DFT results

r2SCAN+U predicts that NiPd2F9 [No. 150] has a ΔE_f of -1.62 eV/atom.
r2SCAN meta-GGA gives aluminum phosphate [No. 82] a magnetic moment of 0.00 μB/atom.
r2SCAN meta-GGA predicts that LiBe4Al3N6 [No. 164] has an atomic volume of 8.2 Å³/atom.
GGA-PBE gives Nb2MoB2 [No. 65] an atomic volume of 12.4 Å³/atom.
r2SCAN+rVV10 gives CaDyScSe4 [No. 10] an atomic volume of 26.9 Å³/atom.
vdW-DF-cx predicts that rhombohedral lead zirconate [No. 160] has a magnetic moment of 0.00 μB/atom.
r2SCAN meta-GGA gives PuNi3-type YNi3 a ρ of 7.79 g/cm³, an energy relative to competing phases of -4 meV/atom, a crystal binding energy relative to isolated atoms of 4.87 eV/atom and a DOS at the Fermi level of 0.73 per eV per atom.
Experiment gives MgAl2H8 (P-3m1) a formation enthalpy of -23.1 kcal/mol. vdW-DF-cx gives magnesium alanate [No. 5] (no spin) a ΔE_f of -0.01 eV/atom.
GGA-PBE predicts that Ca2BN5 [No. 166] has a calculated E_g^dir of 2.77 eV.
r2SCAN meta-GGA predicts that columbite-type cadmium metaniobate has a calculated E_g^dir of 4.12 eV.
r2SCAN+rVV10 predicts that La3CI5 [No. 2] has a magnetic moment of 0.00 μB/atom.
Experimentally, Gd2O3 (Ia-3) has a formation enthalpy of -433.9 kcal/mol (298 K, combustion calorimetry). GGA-PBE gives gadolinium oxide [No. 62] a ΔE_f of -3.35 eV/atom.